DFT results

We ran r2SCAN meta-GGA on orthorhombic CaSc2O4 (calcium scandate) [Cmcm] (calculated at 600 K) and found that its frequency at which the normalised accumulated lattice thermal conductivity for 100 nm crystallites reaches 50% is 140 cm^-1 and its frequency at which the normalised accumulated lattice thermal conductivity for 100 nm crystallites reaches 90% is 332 cm^-1.